Q: What does DFT-HSE06 give for a neutral Y-site vacancy in Co4MnY (space group F-43m, #216) (supercell size: 24 atoms)?
A: The average DOS within approximately ±0.4 eV of the Fermi level is 0.376 states/eV per atom, the spin polarization ratio near the Fermi energy is -37.33 % and the largest on-site spin moment is 4.198 Bohr magnetons.

Task: estimate the PET-OMat-S (machine-learned potential) result for Si substituting for Ge (5-fold site) in La3Pd4Ge4 (space group C2/m) (1 in 12).
Answer: substitution energy -0.22 eV

Task: estimate the r2SCAN+D4 result for In on the Ca site (11-fold site) in Ca3SiO (space group Imma, #74) (sublattice concentration 1/18).
Answer: theoretical ε(lowest unoccupied) − ε(highest occupied) 0.000 eV

Task: estimate the SevenNet-0 (machine-learned potential) result for a neutral native O interstitial in La4Ba2Sb3O2 (space group I4/mmm, #139) (33-atom cell, chemical potentials of the pure elements).
Answer: E_f -3.86 eV

Task: estimate the HSE06+D3 result for BiSF (space group P3m1, #156) (remark: doubtful: it relaxed to a cell whose proportions differ from the given one's by over 8%).
Answer: theoretical smallest direct gap 2.354 eV

Task: estimate the DFT-PBEsol result for CoScBN (space group P4/nmm, #129).
Answer: average DOS within approximately ±0.2 eV of the Fermi level 0.298 states/eV per atom, Voigt–Reuss–Hill shear modulus 122.9 GPa, Young's modulus (Voigt–Reuss–Hill average) 312.6 GPa, second-order elastic constant C11 337.3 GPa, second-order elastic constant C12 174.5 GPa and second-order elastic constant C13 145.7 GPa

Q: What does DFT-HSE06 give for a (100)-oriented surface of ordered Y2Si0.5Ge0.5S (space group I-4m2, #119) (11.3 Å thick film)?
A: The work function is 3.75 eV.

Task: estimate the HSE12 result for Rh5V4 (space group I4/mmm, #139).
Answer: theoretical VBM–CBM gap 0.00 eV

Q: What does DFT-HSE06 give for ThCs2I2Br4 (space group I4/mmm, #139)?
A: The theoretical density is 4.321 g cm⁻³, the nearest-neighbor distance averaged over all atoms is 3.175 Å, the lattice parameter a is 8.290 Å, the c lattice constant is 11.98 Å, the mean I NN distance is 3.086 Å and the mean Br NN distance is 2.822 Å.

Q: What does r2SCAN+rVV10 give for a two-dimensional (2D) nanosheet of MnAsSe4?
A: The work function is 5.57 eV.

Q: What does DFT-r2SCAN give for SnHf4C2Se (space group P-6m2, #187)?
A: The average volume per atom is 16.6 Å3/atom.

Q: What does DFT-PBEsol give for Co on the Ge site (8-fold site) in Ca5Ge3O (space group Fmmm, #69) (sublattice concentration 1/12)?
A: The substitution energy is 3.29 eV.

Task: estimate the DFT-r2SCAN result for ZnAuSrSi2 (space group I-4m2, #119).
Answer: average DOS within approximately ±0.2 eV of the Fermi level 0.220 states/eV per atom

Task: estimate the DFT (LDA) result for CuBaSbSe3 (space group P21/m, #11) (remark: doubtful).
Answer: hole effective mass (harmonic mean over directions) 1.290 m₀

Q: What does LAK give for Mo on the Ru site in orthorhombic RuB2 (sublattice concentration 1/8) (remark: doubtful: the average over energy may be far from the value at the Fermi level itself, and can even change the other way)?
A: The average DOS within approximately ±0.4 eV of the Fermi level is 0.185 states/eV per atom.

Task: estimate the vdW-DF2 result for ordered HfS0.2Se1.6Te0.2 (space group Cm, #8) (remark: doubtful).
Answer: conduction-band effective mass 0.48 m₀